trigonal Nb10Si7 (space group P-31m, trigonal), silicon-site arsenic (AsSi) (6-fold site), 1 in 14 by GGA-PBEsol -> mean density of states in a window of roughly ±0.4 eV centred on E_F 0.506 states/eV per atom
tetragonal ScCoIn5 (space group P4/mmm, tetragonal), cobalt-site copper (CuCo), 1 in 4 by GGA-PBEsol (remark: doubtful) -> substitutional energy 0.47 eV
ferroelectric LiNbO3, niobium-site zinc (ZnNb), 1 in 8 by r²SCAN -> unit-cell edge length a 5.131 Å, cell parameter along the c axis 13.96 Å, mean distance between the dopant and its 6 nearest neighbours 2.070 Å, per-atom volume change ΔV/V_0 0.514 %
X2-Sc2SiO5, neutral silicon self-interstitial (Si_{i}), 32-atom cell by GW (G₀W₀@PBEsol) -> calculated gap between the highest occupied and lowest unoccupied levels 3.020 eV
orthorhombic GeCu2O4 (space group Fddd, orthorhombic), copper-site vanadium, 1 in 8 by GGA-PBEsol -> substitutional energy -3.74 eV
Cd4Hg3S5Se2 (space group Cm), P substituting for S (site 4 of 5), 1 in 15 by MS-B86bl (remark: doubtful: it includes the strain energy of another functional's geometry) -> substitutional energy 1.32 eV
tetragonal TiCoPtAl (space group I-4m2, tetragonal), titanium-site niobium (NbTi), 1 in 8 by MGGAC -> mean density of states in a window of roughly ±0.4 eV centred on E_F 0.571 states/eV per atom
RuCo4Al5, (101) film, about 11 Å thick ({510} on the underlying cubic axes), with Cu for the outermost Al by r²SCAN (remark: doubtful) -> magnetization M 0.24 μB per atom